compound, space group, case, functional, strain normal to the (10-10) plane [%]
ordered In0.4Ga0.6As0.4Sb0.6, No. 160, biaxially strained by -0.5% in the (10-10) plane, r2SCAN, 0.417
palmierite-type Sr3V2O8, -, biaxially strained by +1.5% in the (10-10) plane, r2SCAN, -1.414
Mg2Pb3S3Se2, No. 166, biaxially strained by +1% in the (10-10) plane, HSE06, -0.882
InAl4N2P3, No. 160, biaxially strained by +3% in the (10-10) plane, r2SCAN, -2.107
LiSnAs, No. 166, biaxially strained by -2% in the (10-10) plane, r2SCAN, 1.192
FrLuSe2, No. 166, biaxially strained by +0.8% in the (10-10) plane, r2SCAN, -0.502
Y2In2GaN5, No. 166, biaxially strained by -1.5% in the (10-10) plane, HSE06, 1.444